We ran PBEsol on NbHf₂CN₂ (P3m1, No. 156) and found that its C33 is 475.3 GPa, its C44 is 216.8 GPa, its unscreened plasma energy averaged over polarisation directions is 6.660 eV, its Drude ħω_p (ab-plane component) is 7.001 eV, its intraband plasma energy for polarisation parallel to the c axis is 5.919 eV and its bulk resistivity × MFP, directional mean is 9.088 10⁻¹⁶ Ω m². When CoLiTe₂ (R3̄m, No. 166) is calculated with PBEsol, the cell volume per atom is 20.6 Å3/atom.